When (Lu, Nb)-codoped t-HfO$_2$ (P42/nmc) with dopants on 12.5% and 12.5% of cation sites, respectively (cell and ions relaxed to zero stress, single Hf$_{24}$Lu$_4$Nb$_4$O$_{64}$ SQS cell) is calculated with r²SCAN+rVV10 (remark: not checked against measurements), the Hill bulk modulus is 202 GPa and the Hill shear modulus is 62 GPa.
We ran HISS on a Si dangling bond backed by two Si and one O near the SiO$_2$/Si$_{0.75}$Ge$_{0.25}$(001) interface, with the Si$_{0.75}$Ge$_{0.25}$ strained to Si (0.7 Å into the Si0.75Ge0.25 from interface 2, total charge -1, reaction: Si-H + H in a bond of the channel → bare Si + H2) (remark: one path at one site in one model; the bonds that change differ from those named; the products have a lower arrangement; the same calculation in HSE06 missed its lab check) and found that its reverse barrier is 0.26 eV and its reaction energy (final less initial state) is 0.96 eV.
When the reaction SiHCl3(g) + H* → SiHCl2* + HCl(g) (exchange with a surface group; the two bonds swap partners) at a surface Si atom on Si(001)-2x1:H (surface cell area 2.36 nm²) is calculated with transition-state theory on rev-vdW-DF2//r²SCAN+rVV10 (remark: not checked against measurements), the log10 of the rate constant of crossing the barrier in s⁻¹ (from the adsorbed state, 800 °C) is 4.6.
When an O atom (neighbours Zn at 2.02 Å (which has 4 O), Zn at 2.03 Å (4 O), In at 2.19 Å (6 O), In at 2.19 Å (6 O)) in a-In–Ga–Zn–O with cation ratio In:Ga:Zn = 2:1:2 (no defects, quench #2, broadening = 1 eV, energy calibrated to expt. ZnO peak) is calculated with r²SCAN with a full core hole (remark: such values missed their lab check; a learned potential made the glass), the onset of the O K-edge absorption (where the cross-section reaches 0.25 Mb) is 531.87 eV, the centroid of the O K-edge absorption (over 528 to 548 eV) is 538.24 eV, the peak energy of the O K-edge absorption (1st of 3 peaks) is 534.0 eV, the peak energy of the O K-edge absorption (2nd of 3 peaks) is 537.8 eV and the peak energy of the O K-edge absorption (3rd of 3 peaks) is 541.2 eV.
We ran a collision-limit estimate on ωB97M-V//PBE0-D3(BJ) with Lindemann falloff on the gas-phase reaction CH2CHCHCH2 → CH2CHCHCH + H (remark: not checked against measurements) and found that its log10 of an upper bound on the rate constant in s⁻¹ (300 °C, in 100 Pa of N2) is -25.4.
We ran transition-state theory on r²SCAN+rVV10 on the reaction Si-O + HCl → Si-Cl + H-O of one molecule with one Si-O bond in Si$_{32}$C$_{16}$O$_{48}$H$_{32}$ model of organosilicate glass (SiCOH) in which one bridge in four is CH$_2$ (site selected as typical, Si–O distance 1.62 Å, first shell of 4 O for the attacked Si and 2 Si for the leaving O, Si–O–Si = 144°) (remark: not checked against measurements; the glass is a bond-switching model; the attacked bond doesn't fully break; no tunnelling or back reaction) and found that its log10 of the prefactor in s⁻¹ (including the zero-point term, 25 °C) is 10.8, its log10 of the rate constant in s⁻¹ (once the molecule is beside the bond, 400 °C) is -1.7, its log10 of the rate per bond in s⁻¹ (in equilibrium with the gas at 1 bar, 400 °C) is -6.2, its log10 of the prefactor in s⁻¹ (including the zero-point term, 400 °C) is 11.4, its log10 of the rate constant in s⁻¹ (once the molecule is beside the bond, 900 °C) is 4.1 and its log10 of the rate per bond in s⁻¹ (in equilibrium with the gas at 1 bar, 900 °C) is -1.2.
We ran CCSD(T)//ωB97X-D3(BJ) on dissociative ionization of gaseous WSCl$_3$ into WSCl$_2$ + Cl⁺ + 2 e⁻ by electron impact (remark: not checked against measurements; some of this molecule's thresholds have a large triples correction; a ground state's spin is unsure) and found that its thermochemical threshold energy at 0 K is 16.66 eV.
We ran r²SCAN on HSE06 geometries on the Cu–N complex (Cu$_{Zn}$–N$_{O}$) in zinc oxide (charge +2, spin 1, about Cs symmetry, nucleus: O with 1 Cu at 1.85 Å and 3 Zn at 1.96 to 2.00 Å, 2.99 Å from the atom with the most spin, mean of 2 alike) (remark: in a test radical the isotropic part was over 25% off the all-electron value) and found that its isotropic ¹⁷O hyperfine coupling a is -11.5 MHz and its axial ¹⁷O hyperfine coupling b (A∥ = a + 2b) is -6.82 MHz.
When the step from cyclo[C(CHCH)CHCHCHCHCH]* and O* (initial state) to cyclo[C(CHC)CHCHCHCHCH]* and OH* (final state) on the Mo(111) facet is calculated with harmonic transition-state theory on r²SCAN+rVV10//rev-vdW-DF2 (remark: the same calculation in rev-vdW-DF2 missed its lab check on barriers), the log10 of the forward rate constant in s⁻¹ (200 °C, per site at unit coverages) is 7.1, the log10 of the forward rate constant in s⁻¹ (300 °C, per site at unit coverages) is 8.2, the log10 of the forward rate constant in s⁻¹ (400 °C, per site at unit coverages) is 9.0 and the log10 of the backward rate constant in s⁻¹ (300 °C, per site at unit coverages) is 9.3.
We ran transition-state theory on ωB97M-V//r²SCAN+rVV10 on tetraisopropoxohafnium adsorbed on a full inhibitor layer of acetic acid (bound by AcOH + OH* → C2H3O2* + H2O; 3.4 per nm²) on amorphous SiO$_2$ with 4.1 OH/nm² (1.45 nm² supercell, gas pressure 10 Pa) (remark: not checked against measurements; one patch of a glass that a learned potential made; the slab has a lower form; with estimated vibrations) and found that its log10 of the equilibrium fractional coverage by the intact molecule, ignoring reactions (250 °C) is -1.9.
We ran B2GP-PLYP-D3(BJ)//ωB97X-D3(BJ) on the gas-phase dissociative ionization e⁻ + Si(tBu)Cl3 → Si(tBu)Cl2 + Cl⁺ + 2 e⁻ (remark: not checked against measurements) and found that its thermochemical threshold energy at 0 K is 17.62 eV.
We ran ωB97M-V//r²SCAN+rVV10 on the etch reaction CoCl2(s) + 2 Hacac(g) → Co(acac)2(g) + 2 HCl(g) of CoCl$_2$(s) (space group R-3m) (remark: only r2SCAN+rVV10 has a lab check's verdict; another spin state is close in energy) and found that its overall reaction energy per atom removed is 1.83 eV.